{"compound": "α-cristobalite SiO2(101) with 4.9 Si-H per nm²", "system": "etch step (*O)3SiH + HF(g) + H2O(g) → (*O)3SiF + H2(g) + H2O(g) (HF replacing H, with H2O as the proton's relay), lateral cell size: 1.63 nm²", "method": "HSE06-D3(BJ)//r2SCAN+rVV10 with a CCSD(T) cluster correction", "remark": "not checked against measurements", "co-adsorption energy of both molecules before reaction (negative if bound) [eV]": -0.67, "reaction energy (from the separated reactants to the separated products) [eV]": -1.44, "reaction energy (from the separated reactants to the adsorbed products, before desorption) [eV]": -1.67, "desorption energy of both gaseous products [eV]": 0.23}